Calculated properties

4H-SiC, V_Si-H_i pair, 4H polytype, charge -1, spin 1, on the hexagonal site of Si, about C3v symmetry, nucleus: C with 4 Si at 1.88 to 1.90 Å, 2.97 Å from the atom with the most spin, mean of 6 alike by PBEsol on HSE06 geometries -> isotropic ¹³C hyperfine coupling constant 5.73 MHz, dipolar ¹³C hyperfine coupling constant T (A∥ = a_iso + 2T) 2.21 MHz, Voronoi atomic spin population ρ 0.041 electrons
C [Fd-3m, cubic], Cl_C, charge -1, spin 1, about C2v symmetry, nucleus: C with 3 C at 1.48 to 1.49 Å and 1 Cl at 2.08 Å, with the most spin, mean of 2 alike by hybrid DFT (HSE06) -> isotropic ¹³C hyperfine coupling constant 90.3 MHz, dipolar ¹³C hyperfine coupling constant T (A∥ = a_iso + 2T) 32.9 MHz, Voronoi atomic spin population ρ 0.544 electrons, N_s↑ − N_s↓ in the atom's PAW sphere 0.036 electrons, p-orbital spin population in the atom's PAW sphere 0.354 electrons